Calculated properties

Formula & Symmetry & Case & Theory & Remark & Result \\
\hline
the reaction CH3CH2OH* → CH2CH2OH* + H* on Ru(0001) precovered with 9.8 CO per nm² & - & 1.02 nm² cell & harmonic transition-state theory on r2SCAN+rVV10//rev-vdW-DF2 & the same calculation in rev-vdW-DF2 missed its lab check on clean surfaces' barriers; any barrier to entering the layer is left out & decadic logarithm of the reactive sticking coefficient at 300 °C in the absence of blocking by the layer -2.4 \\
the gas-phase protolysis Ru(Me-amd)2(CO)2 + CH3OH → Ru(Me-amd)(CH3O)(CO)2 + HMe-amd & - & HMe-amd: N,N'-dimethylacetamidine, Me-amd: N,N'-dimethylacetamidinate & PBE0-D3(BJ)//ωB97X-D3(BJ) & the same calculation in ωB97M-V missed its lab check on activation energies; the saddle lies below the separated products & activation enthalpy ΔH‡ at 298 K for the singlet pathway from isolated reactants 28.7 kJ/mol \\
zinc-blende CdTe & F-43m & Ru on Cd's site, net spin 0 μB at charge +2 and 1 μB at charge +1 & DFT (r2SCAN) & this method missed its lab check & double donor level (2+/1+) above E$_v$ 0.15 eV; double donor level (2+/1+) below E$_c$ 1.02 eV \\
amorphous indium gallium zinc oxide with an atomic ratio of In:Ga:Zn = 1:3:6 & - & O atom (of a hydroxyl; neighbours Ga at 1.87 Å (which has 5 O), Zn at 2.05 Å (4 O); H at 1.022 Å; 1.02 Å from the defect) at interstitial H (charge +1; as a hydroxyl; nearest metals Ga at 2.4 Å, Ga at 2.5 Å, Zn at 2.6 Å, Zn at 2.7 Å and Ga at 2.9 Å), spectral broadening 1 eV, measured ZnO peak used as the energy calibration standard & LAK with a full core hole on r2SCAN geometries & not checked against measurements; a learned potential made the glass & cross section at the 1st of 3 maxima in the O K-edge NEXAFS spectrum 0.69 Mb; peak absorption cross section at the oxygen K edge (2nd peak out of 3) 0.71 Mb; O K-edge XAS peak height (absolute cross section, 3rd of 3 peaks) 1.47 Mb \\
monolayer SiTe (SnS type) & - & optimized from a polar starting geometry & DFT (LDA) & not checked against measurements; another form is lower than the polar one & valence band edge E$_v$ relative to the vacuum above the top surface -3.726 eV; conduction band edge with respect to the vacuum level above the slab -3.553 eV \\
a-GaZnO (Ga:Zn = 1:5) & - & Zn atom (bonded to 4 O and 1 H; to 4 O without the defect; 1.88 Å from the defect) at an O vacancy with one H 2.8 Å away (charge -1; as H on metal; the missing O was bonded to 1 Ga and 2 Zn; the metals nearest to the vacant site are Zn at 1.5 Å, Ga at 1.6 Å, Zn at 1.9 Å, Zn at 3.2 Å and Zn at 3.5 Å) & LAK on r2SCAN geometries & such values missed their lab check; a learned potential made the glass; metals trap two of the electrons, and in HSE06 such forms are almost never as stable as charge +1 & ⁶⁷Zn quadrupole coupling constant (C_Q) -9.8 MHz \\
α-cristobalite SiO$_2$(101) slab bearing 4.9 single silanols (≡Si-OH) per square nanometer of surface & - & band of the bend of OH bonded to Si (mixed with the Si-O stretch of OH bonded to Si; motion of the slab's own bonds; 4 modes per cell) at the reacting site before the step O-H* + HfCp2Cl2 → O-Hf(C5H5)2Cl* + HCl, cell area 1.6 nm² & rev-vdW-DF2 & not checked against measurements & IR intensity per cell with the field normal to the surface 44 km/mol \\
2H-WSe$_2$ & - & nearest-neighbor $\mathrm{H_{i}}$–$\mathrm{Re_{W}}$ pair, 2H polytype, at the measured lattice, charge 0, C2v symmetry, local vibrational mode: the highest of 3, an asymmetric W-H-W stretch & DFT (r2SCAN) & - & H→D isotope shift of the defect's harmonic vibrational frequency -411.8 1/cm; harmonic frequency ratio r = ω(H)/ω(D) for deuterium substitution of the defect's hydrogen 1.410 \\
fluorinated wurtzite ZnO(10-10), with 11.9 F per nm² & - & C atom (bonded to H, N and C; one of 2 alike) of intact adsorbed pyridine, coverage 0.75 per nm² & PBEsol ΔSCF on r2SCAN+rVV10 geometries & not checked against measurements; the surface is metastable, as it has a lower form; a bond of the surface opens & C 1s core-level shift relative to the C bonded to H, N and C in gas-phase pyridine 0.97 eV \\
MoBr$_2$* → MoBr* + Br* on the Mo/Si-terminated (110) surface of tetragonal MoSi$_2$ & - & - & RPBE//rev-vdW-DF2 & this method puts whole depositions too far uphill & reaction energy with each species adsorbed separately 0.33 eV \\
reaction Rh(EtCp)(CO)2* + H* → Rh(CO)2* + EtCpH* on Rh(111) & - & EtCpH: 1-ethylcyclopentadiene & harmonic transition-state theory on rev-vdW-DF2 & this method missed its lab check on barriers; a ligand is bound by another atom than usual; the path may rise further; only an estimate, as no saddle converged & log10 k$_b$ (s⁻¹ per site, unit coverages) at 300 °C 3.6 \\
bare Si(111), with adatoms and rest atoms (2×2) & - & Cl atom (bonded to Si of the surface) of reacted HCl (split into Cl (on Si) and H (on Si)), coverage 0.65 per nm² & r2SCAN on r2SCAN+rVV10 geometries & the real surface's full reconstruction is left out; other products may be lower & Bader atomic charge q(Cl) in the electronic ground state -0.75 e; Bader atomic charge q(Cl) in the core-hole final state, hole charge counted -0.03 e; adsorbate's uptake of Bader electrons in response to core ionisation (overstates the charge transfer) 0.27 \\
the reaction Ir(MeCp)(cod)* → Ir(cyclo[C(CH2)CHCHCHCH])(cod)* + H* on Ir(100) & - & cod: 1,5-cyclooctadiene & harmonic transition-state theory on optB88-vdW//rev-vdW-DF2 & the same calculation in rev-vdW-DF2 missed its lab check on barriers; an adsorbate's ring lies on the surface, and has nearly left its metal & log10 k$_b$ (s⁻¹ per site, unit coverages) at 300 °C -20.4 \\
monoclinic Ga$_2$O$_3$ & - & nearest-neighbor $\mathrm{H_{i}}$–$\mathrm{C_{O}}$ pair, O site type: 3 × Ga at mean 1.91 Å, spin polarization 0 μB at q = +3 and 1 μB at q = +2, metastable minimum used for q = +3 & DD-r2SCAN + one-dimensional multiphonon theory with HSE06 coupling & it has rearranged away from the named sites; one charge is never the lowest (negative U); from an extrapolated curve; other routes probably dominate; such values missed their lab check badly, and real capture can be far faster & direct nonradiative multiphonon electron capture cross section at T = 300 K, initial charge state +3 5.7e-19 cm² \\
Na-substituted ZnSe (F-43m, 3.12% Na occupancy on the Zn site, 6.9×10²⁰ cm⁻³) & - & periodic neutral impurities, r2SCAN lattice of the undoped host, spin-orbit coupling neglected & TASK on r2SCAN geometries & not checked against measurements & E$_V$ − E$_F$ (undoped host with the same number of holes in jellium) 0.145 eV \\
amorphous indium gallium zinc oxide with an atomic ratio of In:Ga:Zn = 5:1:6 & - & Zn atom (bonded to 4 O; 3.48 Å from the defect) at interstitial H (charge -1; as H on metal; nearest metals Zn at 1.7 Å, In at 1.9 Å, Zn at 2.2 Å, Zn at 3.3 Å and Zn at 3.3 Å) & HSE06 on r2SCAN geometries & such values missed their lab check; a learned potential made the glass; usually not the lowest form at this charge & ⁶⁷Zn quadrupole coupling constant (C_Q) 21.9 MHz \\
gaseous Cu(nacnac)(NCMe) & - & name: (acetonitrile)(N,N'-dimethyl-2,4-pentanediiminato)copper & ωB97M-V//ωB97X-D3(BJ) & not checked against measurements; the ion may have a lower form; the ion is at best metastable; a dipole-bound anion wouldn't show in this basis & electron affinity (adiabatic) -0.16 eV \\
amorphous HfO2 with 6.7 OH per nm² & - & reaction O-TiCl3* + H2O → O-TiCl2(OH)* + HCl (co-reactant's ligand exchange; following O-H* + TiCl4 → O-TiCl3* + HCl; the grafted Ti is bonded to one O and one OH of the surface), 1.19 nm² cell & r2SCAN+rVV10 & this method missed its lab check on barriers; one patch of a glass that a learned potential made & energy barrier relative to the adsorbed reactants 0.47 eV; saddle-point energy relative to the reactant asymptote -0.22 eV; E(TS) − E(adsorbed products) 0.36 eV; overall barrier E$_b$ (biggest climb from any state to a downstream state, up to and including desorption) 0.64 eV \\
wurtzite AlN & P63mc & As on Al's site, net spin 0 μB at charge +2 and 1 μB at charge +1 & DD-r2SCAN & one charge is never the lowest (negative U); such values missed their lab check & lattice relaxation energy in charge state +2, starting from the relaxed structure of charge state +1 1.84 eV; Huang–Rhys factor on the q = +2 potential energy surface, starting from the q = +1 structure 22; energy of the effective phonon mode at charge +2, 1D configuration coordinate for the +2/+1 transition 80 meV; lattice relaxation energy in charge state +1, starting from the relaxed structure of charge state +2 1.44 eV; Huang–Rhys factor on the q = +1 potential energy surface, starting from the q = +2 structure 24; energy of the effective phonon mode at charge +1, 1D configuration coordinate for the +2/+1 transition 56 meV \\
clean GaAs(110), strained by −3.0% in its plane & - & neutral Zn atom on Ga's site, 1.27 nm² cell & rev-vdW-DF2//r2SCAN+rVV10 & r2SCAN+rVV10 missed its lab check & E$_{seg}$(6→surface), negative = favourable 0.02 eV; segregation energy, 6th atomic layer → 2nd atomic layer (negative = favourable) -0.02 eV; energy change on moving the atom from the sixth layer to the third layer 0.04 eV; segregation energy from layer 6 to layer 4, negative if favorable 0.00 eV \\
bilayer of GaSe-type Ga2SSe (S-Ga-Ga-Se from the bottom) in AbbA CaaC stacking & - & stacking sequence read from the bottom up, capital letters denote anions & HSE06 on r2SCAN+rVV10 geometries & not checked against measurements & VBM relative to the vacuum level above (at 0.17 of the way from Γ to K) -6.015 eV; fraction of the VBM state localized on layer 1 from the bottom 65 %; fraction of the VBM state localized on layer 2 from the bottom 35 %; conduction band minimum at M relative to the top vacuum level -3.403 eV; fraction of the CBM state localized on layer 1 from the bottom 9 %; fraction of the CBM state localized on layer 2 from the bottom 91 % \\
amorphous Ga-Zn oxide (Ga:Zn = 2:1) & - & O atom (neighbours Ga at 1.86 Å (which has 4 O), Ga at 1.89 Å (4 O), Ga at 2.00 Å (4 O); 2.58 Å from the defect) at an O vacancy holding one H (charge +1; as H on metal; the missing O was bonded to 2 Ga and 1 Zn; nearest metals Ga at 1.7 Å, Zn at 1.8 Å, Ga at 3.0 Å, Zn at 3.3 Å and Ga at 3.5 Å) & r2SCAN ΔSCF & not checked against measurements; a learned potential made the glass; without the cell's charged background, about 0.2 eV higher per unit of positive charge & XPS chemical shift ΔE$_b$ of the O 1s level relative to its mean in the defect-free film 0.19 eV \\
fluorinated α-Al$_2$O$_3$ (0001) surface with an F coverage of 10.2 nm⁻² & - & reaction Al* + 3 F* + 2 H2O(g) → Al vacancy + AlF(OH)2(g) + 2 HF(g) at a top Al atom (originally bonded to 3 F and 3 O), rebuilt surface, 1.37 nm² simulation cell & r2SCAN+rVV10 & this method missed its lab check on which materials etch; the surface has many rebuilt forms, and lower ones may exist & net reaction energy per atom removed 5.74 eV \\
the reaction Pt(CH2CHCH2)2* → Pt(CH2CHCH2)* + CH2CHCH2* on Si-terminated PtSi(011) (axes b < a < c) precovered with 3.8 CH2CHCH2 per nm² & - & 1.58 nm² cell & harmonic transition-state theory on optB88-vdW//rev-vdW-DF2 & the same calculation in rev-vdW-DF2 missed its lab check on clean surfaces' barriers; the layer rearranges into a higher form than its reference, and a lower one may exist; any barrier to entering the layer is left out; no saddle, and the path may rise further; may be too fast, as any rise to the separated fragments isn't counted & decadic logarithm of the reactive sticking coefficient at 300 °C in the absence of blocking by the layer 0.0 \\